Calculated properties

Within HSE06 ΔSCF on r2SCAN+rVV10 geometries, a C atom (in C2H5; bonded to 2 H and C, and to Hf of the surface) of the adsorbed product of the step GaEt3 → GaEt2* + Et* on bare monoclinic HfO2(-111) (coverage 0.76 per nm²) (remark: not checked against measurements; the product may have lower forms) is found to have a C 1s binding energy shift relative to C bonded to 3 H and C in gas-phase GaEt3 of -2.79 eV.